We ran rVV10 on C<sub>6</sub>H<sub>6</sub>Al<sub>2</sub>F<sub>2</sub>O<sub>4</sub> (P-1, #2) and found that its enthalpy of formation is -1.06 eV per atom.
We ran DFT-r2SCAN on AuInSnTe<sub>4</sub> (I-4, #82) and found that its hole eff. mass (directional harmonic avg.) is 0.140 mₑ.